Computed values

Compound & Space group & Case & Theory & Remark & Result & observed \\
\hline
rhombohedral GeBi$_2$Te$_4$ & R3m & ultrathin sheet, 1 layer & rSCAN & doubtful: it includes the strain energy of another functional's geometry & ΔE$_f$ -0.16 eV/atom & - \\
trigonal lanthanum yttrium oxide & P3m1 & Ca incorporated on the Y sublattice, 25% Ca & optB88-vdW & doubtful & net spin magnetic moment per cell 0.000 μ_B; largest atomic spin magnetic moment 0.000 μ_B & - \\
tetragonal RbAuO & I4/mmm & F incorporated on the O sublattice, 25% F & HSE06@PBE & - & calculated HOMO-LUMO energy gap ΔE$_{HL}$ 1.079 eV; net spin magnetic moment per cell 1 μ_B; largest atomic spin magnetic moment 0.169 μ_B & - \\
Zr3Ge3N8 & R3 & Sc substituting for Zr, 1 in 6 & DFT-PBEsol & - & lattice parameter a 9.393 Å; lattice parameter c 6.834 Å; average distance from the dopant site to its 4 nearest neighbors 2.096 Å; relative change in volume per atom 1.332 % & - \\
face-centered cubic palladium(110) & - & 21.9 Å film & DFT-PBEsol & - & DOS within ~0.2 eV of E$_F$ 2.151 states/eV per atom & - \\
RbAgC2N2 & R-3 & - & DFT-PBE & - & atomic volume 27.6 Å³ per atom & - \\
Al4P3As & P-4m2 & Se substituting for P (site 2 of 2), under +1.5% of biaxial strain in the (001) plane, 1 in 12 & DFT-PBE & - & lattice parameter a 3.993 Å; lattice parameter c 10.95 Å; average distance from the dopant site to its 4 nearest neighbors 2.563 Å; relative change in volume per atom -0.202 % & - \\
Ni2PAs & P-6m2 & - & PET-OMat-S (machine-learned potential) & - & atomic volume 13.4 Å³ per atom & - \\
Hf$_2$CSn MAX phase & - & Pb incorporated on the Sn sublattice, 25% Pb & DFT-r2SCAN & - & lattice parameter a 3.341 Å; lattice parameter c 14.41 Å; average distance from the dopant site to its 12 nearest neighbors 3.230 Å; relative change in volume per atom 0.896 % & - \\
trigonal InAlCO & P3m1 & Cd incorporated on the In sublattice, 1 in 9 & DFT-PBEsol & doubtful & DOS within ~0.4 eV of E$_F$ 0.157 states/eV per atom & - \\
MoS2 & - & sheet, under +1.5% of biaxial strain in its plane & DFT (LDA) & - & lattice parameter a 3.163 Å; vertical distance between the top and bottom atoms 3.071 Å & - \\
In2GaAlSb4 & P-4m2 & - & DFT-PBE & doubtful: it includes the strain energy of another functional's geometry & ΔE$_f$ -0.12 eV/atom & - \\
hexagonal tungsten carbide(10-10) & P6$_3$mc & 10.8 Å film & PET-OMAD-S (machine-learned potential) & - & surface energy γ 1.82 J m⁻² & WC (P-6m2): mean surface energy = 2.8 J/m² \\
orthorhombic MgAl$_2$(100) & Cmcm & 4.2 Å film & DFT-PBE & doubtful & DOS within ~0.2 eV of E$_F$ 0.413 states/eV per atom & - \\
trigonal ordered Ga$_{0.75}$Al$_{0.25}$As(11-20) & P3m1 & 4.0 Å film & DFT-PBEsol & - & conduction band minimum below the vacuum level 3.79 eV & - \\
Ba2TiTaO6 & P4/mmm & neutral Ti interstitial, 30-atom cell & DFT-PBE & - & DOS within ~0.4 eV of E$_F$ 0.303 states/eV per atom & - \\